First-principles data

| Formula | Case | Theory | Excitation energy from the lowest to the next electron configuration found at 1.4 Å [eV] | Excitation energy from the lowest to the next electron configuration found at 1.5 Å [eV] | Excitation energy from the lowest to the next electron configuration found at 1.6 Å [eV] | Excitation energy from the lowest to the next electron configuration found at 1.8 Å [eV] | Excitation energy from the lowest to the next electron configuration found at 2 Å [eV] |
|---|---|---|---|---|---|---|---|
| pair of neutral Cl and Nb atoms in vacuum | lowest electronic state found | scalar-relativistic r²SCAN | 0.43 | 0.30 | 0.09 | 0.41 | 0.46 |